DFT results

La<sub>5</sub>N<sub>4</sub>P [C2/m, #12]
functional: PBE+D3
formation energy: -1.3 eV per atom

Cu<sub>3</sub>Ga intermetallic [Pmmm, #47]
functional: DFT-PBE
remark: doubtful: it includes the strain energy of another functional's geometry
formation energy: 0.0 eV per atom

aluminum gallium copper sulfide AlGaCuS<sub>4</sub>, 2D sheet
functional: PET-OMAD-S (machine-learned potential)
formation energy: -0.6 eV per atom

ordered GeS<sub>0.125</sub>Se<sub>0.5</sub>Te<sub>0.375</sub> [Pm, #6]
functional: rVV10
remark: doubtful: it includes the strain energy of another functional's geometry
formation energy: -0.2 eV per atom

B2 AgMg [Pm-3m, #221]
functional: DFT-PBEsol
formation energy: -0.3 eV per atom
lab value: formation enthalpy -37.6 kJ/mol, or -0.195 eV/atom (B2)

lead titanium tin oxide PbTi<sub>2</sub>SnO<sub>6</sub> [P4/mmm, #123]
functional: DFT-PBEsol
formation energy: -2.4 eV per atom

titanium niobium nitride TiNbN<sub>2</sub> [C2/m, #12]
functional: PET-OMAD-S (machine-learned potential)
formation energy: -1.6 eV per atom

lithium gold oxide LiAu<sub>7</sub>O<sub>4</sub> [C2/m, #12]
functional: SevenNet-l3i5 (machine-learned potential)
formation energy: -0.2 eV per atom

aluminum hafnium zirconium carbide Al<sub>4</sub>HfZrC<sub>5</sub> [R3m, #160]
functional: PET-MAD-S 1.6 (machine-learned potential)
formation energy: -0.6 eV per atom

Fe<sub>4</sub>PtNi<sub>5</sub> intermetallic [P2/m, #10]
functional: LAK
remark: doubtful: it includes the strain energy of another functional's geometry
formation energy: -0.1 eV per atom

Ta<sub>3</sub>CN<sub>2</sub> [Ima2, #46]
functional: MS2
remark: doubtful: it includes the strain energy of another functional's geometry
formation energy: -0.9 eV per atom

ordered Sr<sub>0.5</sub>Ca<sub>0.5</sub>TiO<sub>3</sub> [Fm-3m, #225]
functional: DFT-r2SCAN
remark: doubtful: it includes the strain energy of another functional's geometry
formation energy: -3.5 eV per atom

ordered YGa<sub>0.75</sub>Al<sub>0.25</sub>N<sub>2</sub> [P3m1, #156]
functional: DFT (LDA)
remark: doubtful: it includes the strain energy of another functional's geometry
formation energy: -1.3 eV per atom

As1 Br1 Mg2 [R-3m]
functional: DFT-PBE
formation energy: -0.9 eV per atom

ruthenium cobalt silicide RuCoSi<sub>4</sub> [R-3m, #166]
functional: DFT-PBE
formation energy: -0.4 eV per atom

ordered CdS<sub>0.5</sub>Se<sub>0.5</sub> [Cm, #8]
functional: DFT-PBEsol
remark: doubtful: it includes the strain energy of another functional's geometry
formation energy: -0.6 eV per atom